DFT results

When C26H32N2O13 in C2, No. 5 is calculated with r²SCAN+rVV10, the electron density-of-states effective mass is 3.7 mₑ, the CB effective density of states at room temperature is 1.8e+20 cm^-3, the energy offset of the second conduction band from the first is 0.02 eV, the hole effective mass is 15 mₑ, the effective hole mass for density of states calculations is 11 mₑ and the effective density of states for holes at room temperature is 9.2e+20 cm^-3.
We ran r²SCAN+rVV10 on UPbBr6 in C2/c, No. 15 and found that its E_form is -1.38 eV/atom.